Simulation summary

[r²SCAN] low-density a-InGaZnO4 (ρ = 5.53 g/cm³), Ga atom (bonded to 4 O; 3.15 Å from the defect) at an O vacancy (charge 0; the missing O was bonded to 2 In, 1 Ga and 1 Zn; nearest metals Ga at 1.4 Å, Zn at 1.6 Å, In at 2.5 Å, In at 2.9 Å and Ga at 3.1 Å) (remark: not checked against measurements; a learned potential made the glass; with the core hole its sign may differ): initial-state Ga 1s core-level shift (CLS) from the mean Ga binding energy in the defect-free film = 0.36 eV, Ga 1s binding energy shift in the initial-state approximation, relative to the same atom without the defect = 0.03 eV